First-principles data

Formula, Space group, Theory, Effective mass of electrons [m_e], measured
Li4MoO5, P-1, DFT-r2SCAN, 3.60, -
Ra(BF4)2, No. 12, DFT-r2SCAN, 0.58, -
CeMn(PO4)2, No. 164, r²SCAN+U, 38.00, -
In2O3, No. 12, DFT-r2SCAN, 0.20, "In2O3 (cubic, Ia-3): electron mass = 0.3 m_e"
Ca2CdAs2, No. 36, r²SCAN+rVV10, 0.19, -
Rb2KCaCl5, Immm, r²SCAN+rVV10, 0.50, -
SrCo6O11, P63/mmc, r²SCAN+U, 41.00, -
Cs3K(TeO3)2, No. 164, r²SCAN+rVV10, 1.50, -
Ag2CoBr4, I-42m, r²SCAN+U+rVV10, 0.57, -
K3AgF4, I4/mmm, DFT-r2SCAN, 0.61, -
NH4CaCl3, Pmc21, DFT-r2SCAN, 0.46, -
CsBiMgSe3, No. 11, r²SCAN+rVV10, 0.43, -
InNbF6, No. 166, DFT-r2SCAN, 24.00, -
K4Br3Cl, Cmmm, r²SCAN+rVV10, 0.40, -
RbNa2BO3, No. 59, DFT-r2SCAN, 0.47, -
TlCu3S2, No. 12, DFT-r2SCAN, 0.45, -